DFT results

We ran DFT-r2SCAN on NiGe (nickel monogermanide) (Pnma, No. 62) (MnP-type structure, axes b < a < c, in shear on (101) along [010], other stresses relaxed) (remark: this method missed its lab check; the structure may change to another form before the highest stress; the functionals may not fail in the same way) and found that its ideal shear strength τ$_{max}$ (first peak of true stress vs. strain) is 9.92 GPa and its ratio of ideal shear strength to shear modulus is 0.101.